Task: estimate the r²SCAN result for AgAuZn4 in F-43m.
Answer: calculated fundamental gap including spin–orbit effects 0.00 eV